Calculated properties

α-ruthenium tetraphosphide
functional: r2SCAN+rVV10
formation energy: -0.5 eV atom⁻¹

tetragonal CsPbPd (#129)
functional: r2SCAN
formation energy: -0.3 eV atom⁻¹

LaW2Si2C (P4/mmm)
functional: r2SCAN
formation energy: -0.4 eV atom⁻¹

KWOF5 (Cm)
functional: r2SCAN+rVV10
formation energy: -3.0 eV atom⁻¹